DFT (PBEsol) predicts that BiGaAg2GeO6 in C2 has a threshold energy for strong absorption (10 per micrometer) of 2.750 eV, a reflectance at 589 nm of 19.84 %, a RI at 589 nm of 2.606, an optical constant k at λ = 589 nm of 0.002, a RI at 193 nm of 1.731 and an optical constant k at λ = 193 nm of 1.437.
PBE0 predicts that BClBrI in P21/m ((010)-plane biaxial strain: +0.5%) has a calculated E_gap of 5.2 eV.
r2SCAN meta-GGA predicts that Zn2TlI5 in C2 has a formation energy of -0.8 eV per atom.
HSE06 hybrid DFT predicts that orthorhombic tridymite (SiO2) in C2221 (shear strain of +1.8% between the [001] and [100] directions) (remark: doubtful) has a hole effective mass (harmonic mean over directions) of 2.124 mₑ.
DFT (PBEsol) gives rhombohedral Lu6MoO12 in R-3 (remark: doubtful) a hole effective mass (harmonic mean over directions) of 2.011 mₑ.
HSEsol gives ZrAg2Rb2Se4 in C222 (external pressure of 1 GPa) a threshold energy for strong absorption (10 per micrometer) of 3.364 eV, a reflectance at 589 nm of 17.72 %, a RI at 589 nm of 2.454, an optical constant k at λ = 589 nm of 0.000, a RI at 193 nm of 1.927 and an optical constant k at λ = 193 nm of 1.172.
HSE06 hybrid DFT gives TiRhCoCd in F-43m a Hill-averaged Poisson ratio of 0.308, a longitudinal sound speed in the polycrystalline material of 5.614 km s⁻¹, a S-wave velocity of the polycrystalline material of 2.954 km s⁻¹ and an elastic-constant Debye temperature TD of 405.0 K.
WC gives H3GaNF3 in Aem2 ((010)-plane biaxial strain: +1.5%) (remark: doubtful) a hole effective mass (harmonic mean over directions) of 4.044 mₑ.
HSE06+BSE gives CS2 in P42/mnm (external pressure of 1 GPa) a binding energy of the lowest zero-momentum exciton of 1.645 eV and a photon energy of the first optically allowed exciton resonance of 1.996 eV.
r2SCAN meta-GGA predicts that Zn2Cd3MgSe6 in Cm has a shortest Mg nearest-neighbour distance of 2.550 angstrom and a maximum first-shell Mg–neighbour separation r_max of 2.625 angstrom.
r2SCAN meta-GGA predicts that Sn2CuTe3 in Immm (at the lattice parameters of AgSn2Te3) has an avg. NN distance rNN of 3.000 angstrom and a ⟨d⟩ from the Cu site to its 6 NNs of 2.968 angstrom.
MS-B86bl predicts that rock salt SiC in Fm-3m has a N(E) within ~0.2 eV of EF of 0.128 states/eV per atom and an energy relative to the R3m phase of 759.0 meV per atom.
r²SCAN+SOC gives ThNa2Sb2 in P-3m1 (shear strain of +0.75% between the [1-100] and [11-20] directions) (remark: doubtful) a hole effective mass (harmonic mean over directions) of 0.390 mₑ.
PET-OMAD-S (machine-learned potential) predicts that GaHgIr2 in P4/mmm has a V/N of 15 Å³/atom.
PET-OMat-S (machine-learned potential) predicts that Rh5CrV2 in Imm2 has a bulk elastic modulus of 209 GPa.
DFT (PBEsol) predicts that HfPdFeGa in F-43m (remark: not the ground state) has a total magnetic moment per atom of 0.2 μB per atom.